With r2SCAN, we obtain for Sn2Co3V2 (space group I4/mmm) a formation enthalpy of 0.0 eV atom⁻¹.

With r2SCAN+U, we obtain for Ti2CrMn2O8 (space group P1) a formation enthalpy of -2.7 eV atom⁻¹.

With r2SCAN, we obtain for Ga4Fe3Sc2 (space group Fmmm) a formation enthalpy of -0.4 eV atom⁻¹.

With r2SCAN, we obtain for MnCoP8 (space group P-1) a formation enthalpy of -0.3 eV atom⁻¹.

With r2SCAN+U, we obtain for VLa3O6 (space group Cmc2_1) a formation enthalpy of -3.5 eV atom⁻¹.

With vdW-DF3-opt2, we obtain for KCsCl (space group R3m) a formation enthalpy of -1.4 eV atom⁻¹.

With r2SCAN, we obtain for Li2FeCoAs2 (space group P-4m2) a formation enthalpy of -0.5 eV atom⁻¹.

With r2SCAN+rVV10, we obtain for LiIn2GeAs (space group R3m) a formation enthalpy of -0.3 eV atom⁻¹.

Calculations on In2Cu3LuO6 (space group C2/m) with r2SCAN+U yield a formation enthalpy of -1.8 eV atom⁻¹.

Calculations on Au2CdP8 (space group P21/c) with r2SCAN yield a formation enthalpy of -0.1 eV atom⁻¹.

With r2SCAN, we obtain for Zr6O5 (space group Imm2) a formation enthalpy of -2.6 eV atom⁻¹.

With HSE06, we obtain for CuSi2P3 (space group Cc) a formation enthalpy of -0.3 eV atom⁻¹.